Simulation summary

When an O atom (neighbours Ga at 1.88 Å (which has 4 O), In at 2.10 Å (4 O), In at 2.12 Å (5 O); 2.56 Å from the defect) at an O vacancy (charge +2; the missing O was bonded to 3 In; nearest metals In at 2.6 Å, In at 2.6 Å, In at 2.7 Å, In at 3.1 Å and In at 3.5 Å) in amorphous multicomponent oxide with In, Ga and Zn cations in a mole ratio of 3:1:1 (broadening = 1 eV, energy calibrated to expt. ZnO peak) is calculated with r²SCAN with half a core hole (remark: not checked against measurements; a learned potential made the glass), the peak cross-section of the O K-edge absorption (1st of 3 peaks) is 1.00 Mb, the peak cross-section of the O K-edge absorption (2nd of 3 peaks) is 0.76 Mb and the peak cross-section of the O K-edge absorption (3rd of 3 peaks) is 0.77 Mb.
We ran r²SCAN with a full core hole on an O atom (neighbours Zn at 1.96 Å (which has 4 O), In at 2.10 Å (5 O), Ga at 2.14 Å (5 O), In at 2.16 Å (6 O)) in amorphous multicomponent oxide with In, Ga and Zn cations in a mole ratio of 1:2:1 (defect-free, melt-quenched sample 2, broadened by 1 eV, energy scale aligned to the experimental peak of ZnO) (remark: not checked against measurements; a learned potential made the glass) and found that its peak cross-section of the O K-edge absorption (1st of 2 peaks) is 0.99 Mb and its peak cross-section of the O K-edge absorption (2nd of 2 peaks) is 0.88 Mb.
We ran r²SCAN with half a core hole on an O atom (neighbours Zn at 2.00 Å (which has 4 O), In at 2.05 Å (6 O), In at 2.09 Å (5 O)) in amorphous multicomponent oxide with In, Ga and Zn cations in a mole ratio of 2:1:2 (defect-free, melt-quenched sample 3, broadened by 1 eV, energy scale aligned to the experimental peak of ZnO) (remark: not checked against measurements; a learned potential made the glass) and found that its peak cross-section of the O K-edge absorption (1st of 3 peaks) is 0.81 Mb, its peak cross-section of the O K-edge absorption (2nd of 3 peaks) is 0.86 Mb and its peak cross-section of the O K-edge absorption (3rd of 3 peaks) is 0.46 Mb.
When an O atom (neighbours Ga at 1.95 Å (which has 4 O), Ga at 1.99 Å (5 O), Zn at 2.01 Å (4 O), In at 2.23 Å (5 O)) in melt-quenched amorphous InGaZnO₄ (quench rate 270 K/ps) (defect-free, melt-quenched sample 4, broadened by 1 eV, energy scale aligned to the experimental peak of ZnO) is calculated with r²SCAN with half a core hole (remark: not checked against measurements; a learned potential made the glass), the peak cross-section of the O K-edge absorption (1st of 4 peaks) is 0.89 Mb, the peak cross-section of the O K-edge absorption (2nd of 4 peaks) is 0.89 Mb, the peak cross-section of the O K-edge absorption (3rd of 4 peaks) is 1.05 Mb and the peak cross-section of the O K-edge absorption (4th of 4 peaks) is 0.44 Mb.
We ran r²SCAN with a full core hole on an O atom (neighbours Ga at 1.84 Å (which has 4 O), Zn at 1.94 Å (4 O), Zn at 2.00 Å (4 O), In at 2.41 Å (5 O)) in amorphous multicomponent oxide with In, Ga and Zn cations in a mole ratio of 1:1:4 (defect-free, melt-quenched sample 3, broadened by 1 eV, energy scale aligned to the experimental peak of ZnO) (remark: not checked against measurements; a learned potential made the glass) and found that its peak cross-section of the O K-edge absorption (1st of 2 peaks) is 1.07 Mb and its peak cross-section of the O K-edge absorption (2nd of 2 peaks) is 0.43 Mb.
We ran r²SCAN with a full core hole on an O atom (neighbours Zn at 1.86 Å (which has 3 O), In at 2.17 Å (5 O), In at 2.21 Å (5 O), Zn at 2.35 Å (5 O)) in amorphous multicomponent oxide with In, Ga and Zn cations in a mole ratio of 3:1:2 (defect-free, melt-quenched sample 3, broadened by 1 eV, energy scale aligned to the experimental peak of ZnO) (remark: not checked against measurements; a learned potential made the glass) and found that its peak cross-section of the O K-edge absorption (1st of 3 peaks) is 1.14 Mb, its peak cross-section of the O K-edge absorption (2nd of 3 peaks) is 0.67 Mb and its peak cross-section of the O K-edge absorption (3rd of 3 peaks) is 0.72 Mb.
We ran LAK with a full core hole on r²SCAN geometries on an O atom (neighbours Ga at 1.86 Å (which has 4 O), Zn at 1.97 Å (4 O), In at 2.04 Å (5 O); 3.13 Å from the defect) at an O vacancy (charge 0; the missing O was bonded to 1 In and 2 Ga; nearest metals Ga at 1.5 Å, Ga at 1.6 Å, In at 2.3 Å, Zn at 3.1 Å and Ga at 3.4 Å) in amorphous multicomponent oxide with In, Ga and Zn cations in a mole ratio of 1:1:2 (broadening = 1 eV, energy calibrated to expt. ZnO peak) (remark: not checked against measurements; a learned potential made the glass) and found that its peak cross-section of the O K-edge absorption (1st of 2 peaks) is 1.02 Mb and its peak cross-section of the O K-edge absorption (2nd of 2 peaks) is 0.47 Mb.
When an O atom (neighbours In at 2.13 Å (which has 5 O), In at 2.15 Å (6 O), In at 2.23 Å (6 O), In at 2.35 Å (6 O)) in amorphous In₂O₃ (a-In₂O₃) (defect-free, melt-quenched sample 1, broadened by 1 eV, energy scale aligned to the experimental peak of ZnO) is calculated with r²SCAN with half a core hole (remark: not checked against measurements; a learned potential made the glass), the peak cross-section of the O K-edge absorption (1st of 2 peaks) is 1.04 Mb and the peak cross-section of the O K-edge absorption (2nd of 2 peaks) is 1.04 Mb.
When an O atom (neighbours Ga at 1.86 Å (which has 4 O), In at 2.06 Å (5 O), In at 2.17 Å (3 O); 3.22 Å from the defect) at an O vacancy (charge 0; the missing O was bonded to 3 In; nearest metals In at 1.4 Å, In at 2.1 Å, In at 2.2 Å, In at 3.2 Å and In at 3.6 Å) in amorphous In-Ga-Zn oxide (In:Ga:Zn = 10:1:1) (1 eV broadening, energy scale calibrated to ZnO's measured peak) is calculated with r²SCAN with a full core hole (remark: not checked against measurements; a learned potential made the glass), the peak cross-section of the O K-edge absorption (1st of 3 peaks) is 1.06 Mb, the peak cross-section of the O K-edge absorption (2nd of 3 peaks) is 0.67 Mb and the peak cross-section of the O K-edge absorption (3rd of 3 peaks) is 0.62 Mb.
When the mean spectrum of 8 random O atoms in amorphous In-Ga-Zn oxide (In:Ga:Zn = 4:2:3) (defect-free, quenched sample 2, 1 eV broadening, energy scale calibrated to ZnO's measured peak) is calculated with r²SCAN with half a core hole (remark: not checked against measurements; a learned potential made the glass), the peak cross-section of the O K-edge absorption (1st of 2 peaks) is 0.88 Mb and the peak cross-section of the O K-edge absorption (2nd of 2 peaks) is 0.88 Mb.
When an O atom (neighbours Zn at 1.94 Å (which has 5 O), In at 2.10 Å (6 O), In at 2.19 Å (6 O), In at 2.27 Å (6 O)) in amorphous multicomponent oxide with In, Ga and Zn cations in a mole ratio of 4:1:1 (defect-free, melt-quenched sample 4, broadened by 1 eV, energy scale aligned to the experimental peak of ZnO) is calculated with LAK with a full core hole on r²SCAN geometries (remark: not checked against measurements; a learned potential made the glass), the peak cross-section of the O K-edge absorption (1st of 2 peaks) is 0.81 Mb and the peak cross-section of the O K-edge absorption (2nd of 2 peaks) is 0.95 Mb.
When an O atom (neighbours Zn at 1.96 Å (which has 4 O), In at 2.04 Å (5 O), In at 2.15 Å (5 O), In at 2.41 Å (6 O)) in amorphous multicomponent oxide with In, Ga and Zn cations in a mole ratio of 5:1:3 (defect-free, melt-quenched sample 4, broadened by 1 eV, energy scale aligned to the experimental peak of ZnO) is calculated with r²SCAN with a full core hole (remark: not checked against measurements; a learned potential made the glass), the peak cross-section of the O K-edge absorption (1st of 2 peaks) is 0.88 Mb and the peak cross-section of the O K-edge absorption (2nd of 2 peaks) is 0.82 Mb.